When the aqueous cleavage of the Si-O bond of Si(OH)2F-OSiH3 (a cluster model of SiO2) by water (helped by F⁻) (3 further explicit waters, etchant at 1 mol/L, associative path) is calculated with DLPNO-CCSD(T)/CBS//B3LYP-D4 plus ωB97M-V/SMD solvation (remark: this method missed its lab check), the activation free energy at 25 °C (largest rise from the reactants or any earlier minimum) is 46.4 kJ mol⁻¹ and the common logarithm of the transition-state theory (TST) rate per bond per second in 1 molar etchant at 25 °C is 4.7.

When the reaction of aqueous NH₃ with SiH(SiH₃)₂-H (a cluster model of silicon) that breaks the Si-H bond (3 additional explicit waters, etchant concentration 1 mol/L, direct mechanism with no adduct formation, alternative to the lowest-energy path located) is calculated with ωB97M-V/C-PCM//B3LYP-D4 (remark: this method missed its lab check), the activation free energy at 25 °C (largest rise from the reactants or any earlier minimum) is 169.8 kJ mol⁻¹.

When the wet-etch step in which aqueous Cl⁻ breaks the Mo-O bond of the MoO₃ cluster model MoO₂(OH)-OMoO₂OH (pathway with the entering group first bound to the metal, at 1 M etchant with 3 more explicit waters) is calculated with ωB97M-V/C-PCM//B3LYP-D4 (remark: this method missed its lab check; the metal has fewer neighbors than in many solids, so may react far more easily than its film; the metal may hold too few waters; ωB97M-V's barriers on metals are below measured ones; forms with a further bridge, which can be much lower, were left out), the activation free energy at 25 °C (largest rise from the reactants or any earlier minimum) is 32.7 kJ mol⁻¹ and the common logarithm of the transition-state theory (TST) rate per bond per second in 1 molar etchant at 25 °C is 7.1.

When the HF/H₃O⁺ pathway for Si–O cleavage of the SiO_xN_y model cluster Si(NH₂)₃-OSiH₃ in water (3 extra explicit H2O, [preassociated etchant] = 1 M, associative alternative to the lowest-energy path found) is calculated with r2SCAN-D4/SMD//B3LYP-D4 (remark: this method missed its lab check), the activation free energy at 25 °C (largest rise from the reactants or any earlier minimum) is 99.0 kJ mol⁻¹.

We ran ωB97M-V/SMD//B3LYP-D4 on the cleavage of the Si–Br bond in the SiH(SiH₃)₂–Br cluster model of halogen-etched silicon by HF₂⁻ in aqueous solution (associative pathway, 3 additional explicit waters, etchant concentration 1 mol/L) (remark: this method missed its lab check) and found that its activation free energy at 25 °C (largest rise from the reactants or any earlier minimum) is 69.1 kJ mol⁻¹, its common logarithm of the transition-state theory (TST) rate per bond per second in 1 molar etchant at 25 °C is 0.7 and its log_10 of the per-bond second-order Eyring rate constant (M⁻¹ s⁻¹) at 25 °C in the dilute limit is 4.1.

When the rupture of the Ti–O linkage of Ti(OH)₃–OSi(OH)₃ (a molecular model of titanium silicate) on reaction with H₃PO₄ in water (pathway with the entering group first bound to the metal, at 1 M etchant with 3 more explicit waters) is calculated with LC-ωPBE-D3(BJ)/SMD//B3LYP-D4 (remark: this method missed its lab check; the metal has fewer neighbors than in many solids, so may react far more easily than its film; the metal may hold too few waters; ωB97M-V's barriers on metals are below measured ones; forms with a further bridge, which can be much lower, were left out), the largest free energy barrier at 25 °C measured from the reactants or any preceding on- or off-pathway minimum is 45.8 kJ mol⁻¹ and the common logarithm of the transition-state theory (TST) rate per bond per second in 1 molar etchant at 25 °C is 4.8.

When Si-Si bond scission (Si cluster model: Si(SiH₃)₂(OH)-SiH₃, etchant: HF + H₃O⁺, solvent: water) (direct reaction with 1 molar preassociated etchant, no adduct formed, 3 added explicit waters, not the lowest path identified) is calculated with PBE0-D3(BJ)/SMD//B3LYP-D4 (remark: this method missed its lab check; a structure keeps a stray imaginary mode), the activation free energy at 25 °C (largest rise from the reactants or any earlier minimum) is 132.2 kJ mol⁻¹.

When the Ge–Si oxidation reaction between HO₂⁻ and the GeH₂(SiH₃)–SiH₃ molecular cluster model of SiGe in aqueous solution (2 additional explicit water molecules, 1 M etchant, stepwise oxidation) is calculated with PBE0-D3(BJ)/SMD//B3LYP-D4 (remark: this method missed its lab check; ωB97M-V's barriers for Ge and SiGe are far above those from measured etch rates), the activation free energy at 25 °C (largest rise from the reactants or any earlier minimum) is 42.5 kJ mol⁻¹ and the common logarithm of the transition-state theory (TST) rate per bond per second in 1 molar etchant at 25 °C is 5.3.